the Boltzmann equation for a metal (on r2SCAN's electron-phonon coupling, with PBEsol's spin-orbit correction) predicts that HfNb2C2 (Immm) has an electron mean free path λ at 300 K (r2SCAN, with any SOC correction) of 10.3 nm, an intrinsic (phonon-limited) resistivity ρ_e-ph at T = 300 K (r²SCAN plus SOC correction, if any) of 18.21 μΩ-cm, a r2SCAN resistivity of a square wire of width 8 nm at 300 K, including any spin-orbit correction of 21.2 μΩ-cm, an electron momentum relaxation time at 300 K (Drude model) of 16.4 fs, a resistivity anisotropy ρ_max/ρ_min (r2SCAN, with any spin-orbit correction) of 4.44 and a r2SCAN electron-phonon resistivity at 300 K in the lowest-resistivity direction, including any SOC correction of 12.03 μΩ-cm.

LDA gives scandium digermanide (150) (Cmcm) a surface formation energy of 1.35 J m-2.

perturbation theory (r2SCAN) gives Sr4ZrN4 (P-1) an ε_inf specified in the AMSET settings of 5.7.

r2SCAN+DMFT at 600 K with a fixed double counting gives Fe3GaSi2 (P4/mmm) (double counting: fixed, bands: r2scan, kelvin: 600) a relative resistivity variation (assumed scattering rate 1/τ → 0.1/τ) of 86 %.